Calculated properties

Within DFT-r2SCAN, the symmetric Σ17 (410) tilt boundary about [001] in diamond-structured Ge (remark: not checked against measurements) is found to have a grain boundary energy of 0.572 J/m² and an excess volume per area of 0.13 Å.
the gas-phase dissociation HfCl2(NMe2)2⁻ → HfCl(NMe2)2⁻ + Cl was studied in ωB97M-V//ωB97X-D3(BJ) (remark: not checked against measurements), where its dissociation energy at 0 K equals 5.16 eV.
Within scalar-relativistic LDA, a neutral As atom interacting with a neutral Pt atom in vacuum (classical trajectories on the repulsive branch of the lowest potential curve found, at the stated c.m. energy) (remark: not checked against measurements) is found to have a momentum-transfer cross section (at 100 eV) of 4.64 Å², a momentum-transfer cross section (at 300 eV) of 3.10 Å², a momentum-transfer cross section (at 1000 eV) of 1.76 Å² and a momentum-transfer cross section (at 3000 eV) of 0.982 Å².
Within PW6B95-D3(BJ)//ωB97X-D3(BJ), the reactant complex of the gas-phase abstraction Ru(EtCp)(dmpd) + H → Ru(cyclo[C(CH2CH2)CHCHCHCH])(dmpd) + H2 (doublet; dmpd: 2,4-dimethylpentadienyl) (remark: not checked against measurements) is found to have an enthalpy at 298 K relative to the separated reactants of -74.6 kJ/mol.
the Si-terminated C54-TiSi$_{2}$(111) slab with one Ge-for-Si substitution in its top atomic layer (lattice parameters a < b < c) was studied in rev-vdW-DF2 (remark: this method missed its lab check on pure metals; the clean surface is partly reconstructed), where its substitution energy (Ge taken from solid Ge, Si returned to solid Si) equals -0.27 eV and its segregation energy (from the like site 4.4 Å deep, negative if this site is favored) equals -0.56 eV.
bond cleavage in MoO(NH$_{2}$)Cl$_{3}$* yielding MoO(NH$_{2}$)Cl$_{2}$* and Cl* on the Mo/N-terminated (001) facet of β-phase Mo$_{2}$N was studied in r2SCAN+rVV10//rev-vdW-DF2 (remark: the same calculation in rev-vdW-DF2 missed its lab check), where its activation barrier from the adsorbed reactant equals 0.17 eV.
A cobalt substitutional on silicon in NiSi (Pnma) was studied in r2SCAN + defect scattering theory (remark: not checked against measurements; the functionals differ widely), where its residual resistivity in the dilute limit (averaged over directions) equals 7.80 μΩ cm per at.%, its residual resistivity in the dilute limit (along a) equals 6.04 μΩ cm per at.%, its residual resistivity in the dilute limit (along b) equals 8.40 μΩ cm per at.% and its residual resistivity in the dilute limit (along c) equals 8.96 μΩ cm per at.%.
Within DFT-PBEsol, indium as a solute on the (111) face of Cu (Fm$\bar{3}$m) (unreconstructed stepped (332) surface, 11.7 Å wide terraces, close-packed B steps with triangular microfacets, decorated with one In adatom every 7.6 Å along the edge) (remark: converged only to about 0.04 eV) is found to have a change in the work function from the clean surface's of -0.06 eV.
SiF2 adsorbed on hydroxylated α-Al2O3(0001), with 15.3 bridging OH per nm² (coverage 0.73 per nm², intact) was studied in ωB97M-V//r2SCAN+rVV10 (remark: not checked against measurements), where its adsorption energy (negative if bound) equals -1.36 eV.
Within ωB97M-V//ωB97X-D3(BJ), gas-phase SiH$_{3}$⁺ formation via e⁻ + Si(SiH$_{3}$)$_{2}$ → Si(SiH$_{3}$) + SiH$_{3}$⁺ + 2e⁻ (remark: not checked against measurements) is found to have a thermochemical threshold energy at 0 K of 10.71 eV.
molybdenum substituted for one silicon atom 1.4 Å beneath the silicon-terminated (011) surface of RhSi with the MnP-type structure (b < a < c setting) was studied in rev-vdW-DF2 (remark: a whole plane shifted sideways, so it may depend on the slab's size), where its height of Mo above the clean surface's top atoms equals -1.44 Å, its displacement of Mo from the lattice site equals 0.41 Å, its distance from Mo to the nearest Rh equals 2.45 Å, its distance from Mo to the nearest Si equals 2.66 Å, its Bader charge of Mo equals 0.89 e and its largest displacement of a host atom equals 0.50 Å.
Within DFT-r2SCAN, an O atom (bonded to 3 In and 1 Zn; 3.29 Å from the defect) at an O vacancy holding one H (charge +1; as H on metal; the missing O was bonded to 3 In and 1 Ga; nearest metals Ga at 1.7 Å, In at 2.3 Å, In at 2.6 Å, In at 2.7 Å and In at 3.3 Å) in amorphous In-Ga-Zn oxide (In:Ga:Zn = 3:1:1) (remark: not checked against measurements; a learned potential made the glass; without the cell's charged background, about 0.2 eV higher per unit of positive charge; with the core hole its sign may differ) is found to have an initial-state O 1s binding-energy shift (relative to its element's mean in the defect-free film) of -0.23 eV and an initial-state O 1s binding-energy shift (relative to the same atom without the defect) of 0.09 eV.
an isolated pair of neutral Be and La atoms (lowest electronic state found, head-on collision, by centre-of-mass energy) was studied in scalar-relativistic PBE0 (remark: not checked against measurements), where its distance of closest approach (at 1000 eV) equals 0.3834 Å and its distance of closest approach (at 3000 eV) equals 0.2389 Å.
Within DFT-r2SCAN, the manganese-vacancy pair (Mn$_\text{Ga}$–v$_\text{Ga}$) in wurtzite GaN (total magnetization (μB): 4 for q = +1, 5 for q = 0) (remark: the spin is unsure; this method missed its lab check) is found to have a transition level above valence band (+1/0) of 0.98 eV and a transition level below conduction band (+1/0) of 1.39 eV.
Within RPBE//r2SCAN+rVV10, the etch step (*Si)SiF3 + HF(g) → *SiH + SiF4(g) (HF breaking the last Si-Si back bond; once the site has reacted with 2 HF) on H-terminated Si(110) (one H per surface Si atom) (1.25 nm² slab model) (remark: not checked against measurements) is found to have an adsorption energy before reaction (negative if bound) of -0.03 eV.
wurtzite GaN with Ca on 4.17% of the cation sites and Hf on 4.17% of the cation sites (stress-free, one quasi-random Ga44Ca2Hf2N48 cell, single domain) was studied in r2SCAN+rVV10 (remark: this method missed its lab check), where its piezoelectric constant d33 equals 4.1 pm/V, its piezoelectric constant d31 equals -1.9 pm/V, its piezoelectric constant d15 equals -3.6 pm/V and its piezoelectric constant d33,f of a clamped film (along c) equals 2.90 pm/V.
TaO(OH)$_{2}$-OTaO(OH)$_{2}$ + NH$_{2}$OH(aq) (Ta–O cleavage, attack via the etchant's O, Ta$_{2}$O$_{5}$ cluster model) (plus 3 explicit H2O, etchant conc. 1 M, route beginning with attachment of the incoming group to the metal) was studied in PBE0-D3(BJ)/SMD//B3LYP-D4 (remark: this method missed its lab check; the metal has fewer neighbors than in many solids, so may react far more easily than its film; the metal may hold too few waters; ωB97M-V's barriers on metals are below measured ones; forms with a further bridge, which can be much lower, were left out), where its Gibbs energy barrier at 25 °C (largest rise from the reactants or any minimum reached first) equals 45.7 kJ/mol and its log10 of the Eyring rate per bond in s⁻¹ (25 °C, 1 mol/L of etchant) equals 4.8.
Within CCSD(T)//ωB97X-D3(BJ), the gas-phase dissociative electron attachment e⁻ + SiH2(OMe)2 → SiH2(OMe) + OCH3⁻ (remark: not checked against measurements) is found to have a thermochemical threshold energy at 0 K of 3.57 eV.
Within DFT-HSE06, N on O's site in amorphous In-Ga oxide (In:Ga = 1:5) (at an O site originally bonded to Ga at 1.83 Å, Ga at 1.95 Å, Ga at 1.95 Å) (remark: a learned potential made the glass; not checked against measurements, and a related check on crystals missed; the RPA puts such levels lower in energy; one site in one model) is found to have a transition level below conduction band (+1/-1) of 0.77 eV.
An O atom (bonded to 2 Hf at 1.92 to 1.95 Å with an angle of 159°; 2.7 Å from the defect's centre; 0.7 Å into the monoclinic HfO2 from the interface) at an O vacancy with added 2 H (charge 0; 1.2 Å into the monoclinic HfO2 from the interface) in a stack of monoclinic HfO$_{2}$(001) film on an amorphous SiO$_{2}$ substrate was studied in r2SCAN ΔSCF on HSE06 geometries (remark: atoms' shifts narrowly missed their lab check; one small model of the interface), where its core-level O 1s binding-energy shift (relative to the mean line inside the monoclinic HfO2 without the defect) equals -0.45 eV.
Within DFT-PBEsol, the band of the Mo-C stretch of C bonded to Mo and O (one mode per cell) at the reacting site after the step Mo(CO)6 → Mo(CO)5* + CO on hydroxylated monoclinic HfO$_{2}$($\bar{1}$11) with terminal and bridging OH densities of 2.3 and 2.3 nm⁻² respectively (A$_{cell}$ = 1.3 nm²) (remark: not checked against measurements; the product may have lower forms; rough, from few k-points) is found to have an infrared intensity (per cell, summed over both in-plane directions) of 8.1 km/mol.
Within PBEsol on HSE06 geometries, Ga on Hf's site in HfZrO4 (Pc) (polar orthorhombic phase, Hf and Zr in alternate (001) planes, charge 0, spin 1/2, about C1 symmetry, nucleus: Hf with 7 O at 2.03 to 2.28 Å, 3.77 Å from the atom with the most spin) (remark: a lower, rearranged state exists; the isotropic part lacks core polarization) is found to have an isotropic ¹⁷⁷Hf hyperfine coupling a of -5.29 MHz and an axial ¹⁷⁷Hf hyperfine coupling b (A∥ = a + 2b) of 0.06 MHz.
Within DFT-r2SCAN, an O atom (neighbours Zn at 1.95 Å (which has 4 O), In at 2.18 Å (5 O), In at 2.21 Å (4 O), In at 2.26 Å (5 O); 3.16 Å from the defect) at an O vacancy (charge +1; the missing O was bonded to 2 In and 1 Zn; nearest metals In at 1.9 Å, In at 2.2 Å, Zn at 2.5 Å, Ga at 3.4 Å and Ga at 3.6 Å) in InGaZnO$_{4}$ in the amorphous phase (remark: a learned potential made the glass; this form is never the stable one in HSE06) is found to have a net s spin on the atom (in its PAW sphere) of 0.004 electrons and a net p spin on the atom (in its PAW sphere) of 0.036 electrons.
The reaction Si2H6(g) → Si2H5* + H* (dissociative adsorption) at the two atoms of one dimer (bare Ge and bare Ge) on clean Si(001)-(2×1) with the top three layers replaced by Ge (lateral cell area of 2.36 nm²) was studied in RPBE//r2SCAN+rVV10 (remark: not checked against measurements), where its adsorption energy before reaction (negative if bound) equals 0.23 eV and its reaction energy (from the separated reactants to the product) equals -0.64 eV.